First-principles data

At the r2SCAN + defect scattering theory level, a vacancy–H defect pair (Vac_Ti–H_i) in titanium monosilicide (TiSi) (Pnma) (remark: not checked against measurements; only the initial slope, as a whole at.% may add far less) shows an orientationally averaged specific residual resistivity (dilute limit) of 97.9 μΩ cm per at.%, a residual resistivity increase per at.% of defects along [100], dilute limit of 107 μΩ cm per at.%, a dilute-limit defect resistivity per at.% for current along b of 92.6 μΩ cm per at.% and a specific residual resistivity along the c axis (dilute limit) of 94.4 μΩ cm per at.%.
At the PBEsol + defect scattering theory level, the rearranged defect that began as C on Al's site in IrAl3 (P63/mmc) (started at the Al 4f position) (remark: not checked against measurements; the lattice has imaginary phonons in one or more functionals; may not be converged with the cell's size; a host atom left its site as it relaxed; may depend on the cell's size; another form has nearly the same energy) shows an orientationally averaged specific residual resistivity (dilute limit) of 101 μΩ cm per at.%.
According to RPBE + defect scattering theory, an added Mo atom in pentamolybdenum trisilicide (Mo5Si3) (I4/mcm) (kick-out configuration on an Si site) (remark: not checked against measurements; less reliable, as a host atom has left its site) has an orientationally averaged specific residual resistivity (dilute limit) of 117 μΩ cm per at.%.
According to PBEsol + defect scattering theory, the rearranged defect that began as C on Al's site in ReAl6 (Cmcm) (starting from the Al site at Wyckoff position 8e) (remark: not checked against measurements; only the initial slope, as a whole at.% may add far less; a host atom left its site as it relaxed; another form has nearly the same energy) has an orientationally averaged specific residual resistivity (dilute limit) of 99.0 μΩ cm per at.%.
According to PBEsol + defect scattering theory, Cl at a vacancy of Ti near Ti on Al's site in Al2Ti (Cmmm) (replacing one 4j Al atom, with the a axis shorter than b) (remark: not checked against measurements) has an orientationally averaged specific residual resistivity (dilute limit) of 90.3 μΩ cm per at.%.
At the LAK + defect scattering theory level, interstitial O next to a vacancy of Al in ScAl (Pm-3m) (remark: not checked against measurements) shows a residual resistivity increase per at.% of defects, dilute limit of 19.5 μΩ cm per at.%.
At the PBEsol + defect scattering theory level, a vacancy–H defect pair (Vac_Cu–H_i) in AlCu (C2/m) (V_Cu on Wyckoff 4i with nearest neighbor Al at 2.49 Å, β = 125°) (remark: not checked against measurements) shows an orientationally averaged specific residual resistivity (dilute limit) of 6.24 μΩ cm per at.%.
At the LAK + defect scattering theory level, a vacancy–O defect pair (Vac_Al–O_i) in CaAl4 (I4/mmm) (vacancy on the 4e Al site, in a hole beside the vacant site) (remark: not checked against measurements; less reliable, as a host atom has left its site) shows an orientationally averaged specific residual resistivity (dilute limit) of 43.1 μΩ cm per at.%.
According to r2SCAN + defect scattering theory, a vacancy–N defect pair (Vac_Zr–N_i) in AlZr3 (Pm-3m) (remark: not checked against measurements) has a residual resistivity increase per at.% of defects, dilute limit of 50.8 μΩ cm per at.%.
According to r2SCAN + defect scattering theory, the rearranged defect that began as N on Pt's site in diplatinum silicide (Pt2Si) (I4/mmm) (remark: not checked against measurements; a host atom left its site as it relaxed) has an orientationally averaged specific residual resistivity (dilute limit) of 19.6 μΩ cm per at.%, a residual resistivity increase per at.% of defects along [100], dilute limit of 24.9 μΩ cm per at.% and a specific residual resistivity along the c axis (dilute limit) of 9.08 μΩ cm per at.%.
According to PBEsol + defect scattering theory, interstitial F next to a vacancy of Al in CuAl2 (I4/mcm) (remark: not checked against measurements) has an orientationally averaged specific residual resistivity (dilute limit) of 11.1 μΩ cm per at.%.
At the RPBE + defect scattering theory level, Ni on Co's site near Co on Si's site in cobalt disilicide (CoSi2) (Fm-3m) (remark: not checked against measurements) shows a residual resistivity increase per at.% of defects, dilute limit of 23.2 μΩ cm per at.%.
At the r2SCAN + defect scattering theory level, a vacancy–C defect pair (Vac_Si–C_i) in palladium monosilicide (PdSi) (Pnma) (remark: not checked against measurements; another form may be the real one; only metastable, as the same atoms are lower as a pair) shows an orientationally averaged specific residual resistivity (dilute limit) of 35.4 μΩ cm per at.%, a residual resistivity increase per at.% of defects along [100], dilute limit of 26.6 μΩ cm per at.%, a dilute-limit defect resistivity per at.% for current along b of 34.3 μΩ cm per at.% and a specific residual resistivity along the c axis (dilute limit) of 45.4 μΩ cm per at.%.
According to PBEsol + defect scattering theory, a vacancy–N defect pair (Vac_Ca–N_i) in CaAl2 (Fd-3m) (remark: not checked against measurements; a host atom left its site as it relaxed) has a residual resistivity increase per at.% of defects, dilute limit of 20.2 μΩ cm per at.%.
According to PBEsol + defect scattering theory, a vacancy–C defect pair (Vac_Rh–C_i) in Rh2Si (Pnma) (4c-site Rh vacancy, first neighbor Si at 2.39 Å) (remark: not checked against measurements) has an orientationally averaged specific residual resistivity (dilute limit) of 61.4 μΩ cm per at.%.
At the LAK + defect scattering theory level, interstitial N next to a vacancy of Al in Al2Y (Fd-3m) (remark: not checked against measurements) shows a residual resistivity increase per at.% of defects, dilute limit of 56.3 μΩ cm per at.%.
According to r2SCAN + defect scattering theory, a Cl interstitial in LiAl3 (Pm-3m) (remark: not checked against measurements; less reliable, as a host atom has left its site) has a residual resistivity increase per at.% of defects, dilute limit of 13.6 μΩ cm per at.%.
According to r2SCAN + defect scattering theory, Ar on Ru's site near Ru on Al's site in RuAl (Pm-3m) (remark: not checked against measurements; it's magnetic in only some functionals) has a residual resistivity increase per at.% of defects, dilute limit of 17.0 μΩ cm per at.%.
At the r2SCAN + defect scattering theory level, a vacancy–O defect pair (Vac_Zr–O_i) in zirconium trialuminide (Al3Zr) (Pm-3m) (remark: not checked against measurements) shows a residual resistivity increase per at.% of defects, dilute limit of 18.4 μΩ cm per at.%.
According to RPBE + defect scattering theory, a vacancy–O defect pair (Vac_Al–O_i) in YAl3 (P63/mmc) (in a hole beside the vacant site) (remark: not checked against measurements) has an orientationally averaged specific residual resistivity (dilute limit) of 64.4 μΩ cm per at.%.